Y2CN2O2 (space group P-3m1), cell parameters taken from Lu2CN2O2 / r²SCAN / lowest zone-center optical phonon frequency (negative if imaginary) 117.5 1/cm / average electronic part of the relative permittivity 3.869 / isotropically averaged refractive index n(λ → ∞) 1.967 / extraordinary minus ordinary refractive index 0.278
In3AlP2As2 (space group Amm2), +1% [001] uniaxial strain / DD-r2SCANH / calculated smallest valence-to-conduction band gap at the same k-point 1.447 eV
K2BaPtO4 (space group I-4m2) / r²SCAN / formation enthalpy -1.58 eV atom⁻¹
Ti2NbSi2 (space group P4/mbm) / r2SCAN+SOC / formation enthalpy -0.80 eV atom⁻¹
WV2Cr (space group P4mm) / HSE / density of states N(E) averaged over approximately EF ± 0.4 eV 0.708 states/eV per atom
MgBeC4 (space group Cmmm) / GGA-PBEsol / lowest zone-center optical phonon frequency (negative if imaginary) -373.0 1/cm / average electronic part of the relative permittivity 5.286 / isotropically averaged refractive index n(λ → ∞) 2.299
K2PbSnP2 (space group P3m1) / PET-OMat-S (machine-learned potential) / formation enthalpy -0.32 eV atom⁻¹
ZnN2F2 (space group C2/m), at 2 GPa / SevenNet-l3i5+D3(BJ) (machine-learned potential) (remark: without LO-TO splitting) / top zone-centre optical mode 2381 1/cm
PbSiGe2 (space group C2/m), +2% [010] uniaxial strain / PET-OMat-S (machine-learned potential) / atomic volume 27.4 Å³ per atom
KNaZnTe2 (space group I-4m2) / PET-OMat-S (machine-learned potential) / lowest zone-center optical phonon frequency (negative if imaginary) 45.59 1/cm
YbWF6 (space group Fm-3m) / GGA-PBEsol (remark: doubtful: the average over energy may be far from the value at the Fermi level itself, and can even change the other way) / density of states N(E) averaged over approximately EF ± 0.2 eV 1.796 states/eV per atom
SnTe (space group P42/mmc) / LDA (remark: doubtful) / mean Fermi speed 5.860 10⁵ m/s
BaScMg (space group Imma) / vdW-DF2 / atomic volume 35.6 Å³ per atom
LiSc2BiO6 (space group R3) / r²SCAN / electron effective mass 0.79 mₑ
SnSiO4 (space group I-4), at 5 GPa / r²SCAN / lowest zone-center optical phonon frequency (negative if imaginary) 134.0 1/cm
NaLaTi2O6 (space group R3) / r²SCAN (remark: doubtful) / electron effective mass 0.93 mₑ
TaCu5 (space group Cmmm) / r²SCAN / formation enthalpy 0.16 eV atom⁻¹
Li3WO3F3 (space group R3) / r²SCAN / mh* (harmonic average over directions) 3.490 mₑ / modulus of rigidity (Hill average) 38.26 GPa / VRH-averaged elastic modulus E 96.67 GPa / elastic modulus C11 127.8 GPa / elastic modulus C12 42.90 GPa
Sr2Cu2MgO2Se2 (space group I4/mmm) / r²SCAN / mh* (harmonic average over directions) 0.661 mₑ
K2MgGeO4 (space group I-4) / r²SCAN / atomic volume 15.4 Å³ per atom
Ti5Mo3 (space group P4/mmm) / PET-MAD-S 1.6 (machine-learned potential) / elastic modulus C44 13.14 GPa / Poisson's ratio from the Hill-averaged bulk and shear moduli 0.425 / longitudinal acoustic velocity (polycrystalline average) 4.971 km s⁻¹ / shear sound speed (polycrystalline) 1.790 km s⁻¹ / Debye temperature from elastic constants 238.2 K
3R-NbSe2 (space group R3m), -1% biaxial strain in the (0001) plane / GFN1-xTB (tight binding) (remark: doubtful: it relaxed to a cell whose proportions differ from the given one's by over 8%) / lowest zone-center optical phonon frequency (negative if imaginary) 97.66 1/cm
Hf3CN2 (space group P-62m) / TM / formation enthalpy -1.09 eV atom⁻¹
CaLaPdCu (space group Amm2) / HSE (remark: without LO-TO splitting) / top zone-centre optical mode 172 1/cm
MgAu2Se4 (space group I41/a) / GGA-PBEsol (remark: without LO-TO splitting) / top zone-centre optical mode 244 1/cm
VGaRu2 (space group P4/mmm) / MACE-MPA-0 (machine-learned potential) / elastic modulus C44 119.3 GPa / Poisson's ratio from the Hill-averaged bulk and shear moduli 0.290 / longitudinal acoustic velocity (polycrystalline average) 6.341 km s⁻¹ / shear sound speed (polycrystalline) 3.446 km s⁻¹ / Debye temperature from elastic constants 478.3 K
Li4CdN2 (space group R-3m) / PET-OMat-S (machine-learned potential) / lowest zone-center optical phonon frequency (negative if imaginary) 153.3 1/cm
Al2BP2As (space group P3m1), (0001) plane strained biaxially by +1%, remaining dimensions unchanged / GGA-PBEsol / calculated energy band gap 0.99 eV
TiWAlC (space group P-3m1) / mBEEF / formation enthalpy -0.40 eV atom⁻¹
Zn2Ge (space group Fm-3m), cell parameters taken from Zn2Si / WC / density of states N(E) averaged over approximately EF ± 0.2 eV 0.173 states/eV per atom / mean Fermi speed 10.72 10⁵ m/s
RbK2CuSe2 (space group I4/mmm) / PBEsol+D3 / formation enthalpy -0.82 eV atom⁻¹
Cd2PbS2Te (space group P3m1) / PBEsol+D3 / mh* (harmonic average over directions) 0.314 mₑ